According to LAK on r2SCAN geometries, an H atom (neighbours Ga at 1.55 Å (which has 3 O); nearest O at 2.58 and 2.61 Å) at an O vacancy holding one H (charge -1; as H on metal; the missing O was bonded to 1 In, 1 Ga and 2 Zn; nearest metals Ga at 2.0 Å, In at 2.1 Å, Zn at 2.3 Å, Zn at 2.4 Å and In at 3.6 Å) in InGaZnO4 in the amorphous state (remark: such values missed their lab check, which had only other elements; a learned potential made the glass; it may ionize in a larger cell; metals trap two of the electrons, and in HSE06 such forms are almost never as stable as charge +1) has a NQCC C_Q for ²H of 0.079 MHz and an asymmetry parameter η of the electric field gradient tensor of 0.14.